First-principles data

[MS-PBEl] NbAu2 (#191): DOS within ~0.4 eV of EF = 0.349 states/eV per atom
[r2SCAN+SOC] Ti3Pt2PdZn2Al (Amm2), (010) surface, 12.8 Å film: calculated E_gap = 0.00 eV
[CAM-B3LYP] Ba2Ge2As3P (#5) (remark: doubtful: it includes the strain energy of another functional's geometry): excess enthalpy over a mechanical mixture of I-42d BaGeP2 and I-42d BaGeAs2 = 1.254 meV per atom
[r²SCAN] In3GaP4 (Pm), As substituting for P (site 3 of 4), 1 in 16: length of lattice vector a = 6.736 Å, cell length b = 4.088 Å, unit-cell parameter c = 7.107 Å, average nearest-neighbor distance at the 4-coordinate dopant site = 2.594 Å, relative variation of the volume per atom = 0.635 %
[r²SCAN] In3AlNP3 (#160), neutral Al-site vacancy (site 2 of 2), 48-atom supercell, elemental reference states: ΔEf = 3.62 eV
[HISS] InGaS2(010) surface (#11), 11.0 Å slab: calculated minimum direct band gap = 2.337 eV
[GGA-PBEsol] LiAg3Cl4 (#121): stiffness matrix element C13 = 31.64 GPa, stiffness matrix element C33 = 34.66 GPa, stiffness matrix element C44 = 4.75 GPa, isotropic Poisson ratio (VRH) = 0.452, longitudinal sound velocity vl (polycrystalline) = 3.025 km s⁻¹, transverse wave speed cT in a polycrystalline solid = 0.899 km s⁻¹
[GGA-PBEsol] Fe3Sn(111) surface (#221), 4.3 Å slab (remark: doubtful): DOS within ~0.2 eV of EF = 1.140 states/eV per atom, spin polarization ratio near the Fermi energy = -62.00 %